Simulation summary

| Formula | Symmetry | Case | Functional | Remark | Result |
|---|---|---|---|---|---|
| gaseous Mo(dmae)⁻ | - | quintet, rearranged, anion of: (2-dimethylaminoethoxo)molybdenum | PBE0-D3(BJ)//ωB97X-D3(BJ) | a ground state's spin is unsure | electronic energy of the S = 3 state relative to the S = 2 state -0.04 eV |
| amorphous indium zinc oxide with an atomic In:Zn ratio of 1:3 | - | Zn atom (bonded to 4 O; 3.60 Å from the defect) at an O vacancy holding one H (charge +1; as H on metal; the missing O was bonded to 1 In and 3 Zn; nearest metals Zn at 2.0 Å, Zn at 2.0 Å, In at 2.4 Å, Zn at 2.4 Å and Zn at 3.2 Å) | LAK on r²SCAN geometries | such values missed their lab check; a learned potential made the glass; the sign means little, as η is near 1 | QCC C_Q for Zn-67 16.1 MHz |
| Co$_6$ZrGe$_6$ | P6/mmm | r2SCAN structure | PBEsol + Boltzmann transport with a constant mean free path | not checked against measurements | transverse ordinary magnetoresistance Δρ/ρ$_0$ (three-axis mean, B × mean free path = 100 T·nm) 1.8 %; transverse ordinary magnetoresistance Δρ/ρ$_0$ (three-axis mean, B × mean free path = 1000 T·nm) 44 %; longitudinal orbital magnetoresistance Δρ/ρ at Bℓ = 100 T nm, averaged over three axes 0.62 %; longitudinal orbital magnetoresistance Δρ/ρ at Bℓ = 1000 T nm, averaged over three axes 14 % |
| gas-phase dissociative ionization e⁻ + GaMe(OH)2 → GaMe(OH)⁺ + OH + 2 e⁻ | - | - | ωB97M-V//ωB97X-D3(BJ) | not checked against measurements | thermodynamic energy threshold E$_{thr}$ at 0 K 11.14 eV |
| Al$_3$Ti | I4/mmm | H hopping between interstitial positions | r²SCAN | not checked against measurements | energy barrier to diffusion parallel to the (001) plane uncorrected for zero-point vibrations 0.45 eV; migration energy E$_m$ within the (001) plane including zero-point energy 0.46 eV |
| monoclinic HfO2(001) between TaC(001) electrodes | - | Hf atom (bonded to 6 O at 2.02 to 2.24 Å and 1 C at 2.74 Å; 2.8 Å into the monoclinic HfO2(001) from the electrode's outer plane) in a stack | r²SCAN ΔSCF | atoms' shifts narrowly missed their lab check; one small model of the interface; a final state screened by an electron from the metal, up to 1 eV under the poorly screened one; the oxide's binding energies are probably too high | ΔE$_B$(Hf 4f) relative to HfF$_4$ vapor (solid referred to the Fermi level, vapor to the vacuum level) -8.27 eV |
| gaseous WPhF5 | - | name: pentafluoro(phenyl)tungsten | ωB97X-D3(BJ) | - | maximum F–W–F valence angle 170 deg |
| amorphous HfO2 with 6.7 OH per nm² | - | methoxo(methyl)bis(methylcyclopentadienyl)hafnium adsorbed on a full inhibitor layer of acetylacetone (enol) (bound by Hacac + OH* → C5H7O2* + H2O; 3.3 per nm²), less one molecule per cell,, 1.19 nm² cell | transition-state theory on HSE06-D3(BJ)//r²SCAN+rVV10 | not checked against measurements; one patch of a glass that a learned potential made; with estimated vibrations | Arrhenius activation energy E$_a$,des for desorption of the intact molecule, T = 250 °C 0.82 eV; decadic logarithm of the molecular desorption rate constant in s⁻¹ at 150 °C 9.0; decadic logarithm of the molecular desorption rate constant in s⁻¹ at 250 °C 10.9; decadic logarithm of the molecular desorption rate constant in s⁻¹ at 350 °C 12.1 |
| SrAu5 | P6/mmm | r2SCAN structure | HSE | - | ρ₀λ product along a (constant mean free path approximation) 17.2 ×10⁻¹⁶ Ω m²; resistivity–mean free path product for transport along c, constant-λ approximation 8.87 ×10⁻¹⁶ Ω m²; ρλ (constant λ, from direction-averaged σ) 13.1 ×10⁻¹⁶ Ω m² |
| wurtzite GaN with Ca on 8.33% of the cation sites and Zr on 8.33% of the cation sites | - | stress-free, one quasi-random Ga40Ca4Zr4N48 cell | r²SCAN | not checked against measurements | unit-cell edge length a 3.273 Å; c-axis lattice constant 5.239 Å |
| step c-[CH(SiI$_3$)CHCHCHCH](ad) → c-[CH(SiI$_2$)CHCHCHCH](ad) + I(ad) on the Si-terminated (011) facet of MnP-structured RhSi (b < a < c) | - | - | r²SCAN+rVV10//rev-vdW-DF2 | not checked against measurements | reaction energy at infinite separation of the adsorbed species -2.25 eV |
| clean (110) surface of RuAl | - | C atom (in C2H6N; bonded to 3 H and N, and to Ru of the surface) of reacted Sn(NMe2)4 (split into C6H18N3Sn (on Al and Ru) and C2H6N (on Al and Ru)), coverage 1.00 per nm² | r²SCAN+rVV10 | other products may be lower | smallest bonded C–H distance 1.09 Å; longest C-H bond distance 1.15 Å; C–N bond length 1.46 Å; C(adsorbate)-Ru(surface) bond distance 2.59 Å; height above the topmost non-hydrogen atom of the adsorbate-free surface 2.4 Å |